Calculated properties

r2SCAN+rVV10 run on gold bismuth antimonide (Au₂BiSb) in R3̄m, rhombohedral finished: formation energy from the elements = 0.0 eV/atom
r²SCAN run on magnesium iridium germanide (Mg₂Ir₃Ge₂) in R3̄m, rhombohedral finished: reflectance at 450 nm = 51 %, reflectance at 550 nm = 51 %, reflectance at 633 nm = 53 %, reflectance at 650 nm = 52 %
r²SCAN run on double half-Heusler InNi₂SbTi₂ finished: compression modulus = 134 GPa
r²SCAN run on HfRhCu₂ intermetallic in I4/mmm, tetragonal finished: mean atoms-in-molecules (AIM) charge on Hf = 1.67 e, mean atoms-in-molecules (AIM) charge on Rh = -1.06 e, mean atoms-in-molecules (AIM) charge on Cu = -0.31 e
r2SCAN+U shifted to the HSE06 gap run on CoSO4 in F-43m finished: photon energy at which the direct absorption coefficient reaches 10 μm⁻¹ = 5.16 eV, direct contribution to the absorption coefficient at 589 nm = 0.00 per μm, ideal PCE at 0.5 μm absorber thickness (direct transitions only) = 0.0 %
r²SCAN run on C₁₄H₁₇FO₄ in P1̄, triclinic finished: band gap E_g neglecting spin-orbit coupling (r2SCAN) = 3.74 eV
r²SCAN run on yttrium cobalt silicide (Y₂Co₅Si₄) in Fmmm, orthorhombic finished: shortest Co–Si distance = 2.20 Å, shortest Y–Si distance = 3.00 Å
r²SCAN run on B₂Cu₂Ni₅Si in P4/mbm, tetragonal finished: σ_abs/V for a small spherical nanoparticle in water at λ = 400–700 nm = 22 μm²/μm³, σ_abs/V for a small spherical nanoparticle in water at λ = 700–1350 nm = 4.4 μm²/μm³